Computed values

compound, functional, remark, bond dissociation energy at 0 K [eV]
splitting of a free InBrI molecule into neutral InBr and I fragments, ωB97M-V//ωB97X-D3(BJ), not checked against measurements, 0.83